First-principles data

alpha-quartz silicon dioxide (P3221, #154), C_Si–Cu_i pair, charge 0, spin 1/2, about C2 symmetry, nucleus: Cu with 2 O at 1.78 Å and 1 C at 1.91 Å, part of the defect and with the most spin by r2SCAN on HSE06 geometries (remark: not checked against measurements) → quadrupole coupling eQVzz/h of ⁶³Cu -34.6 MHz
B4 zinc(II) oxide, Cu_Zn center, charge 0, spin 1/2, about Cs symmetry, nucleus: Cu with 4 O at 1.89 to 2.01 Å, part of the defect and with the most spin by HSE06 (remark: not checked against measurements; its structure isn't quite that of the measured centre) → quadrupole coupling eQVzz/h of ⁶³Cu -161 MHz, field-gradient asymmetry η 0.21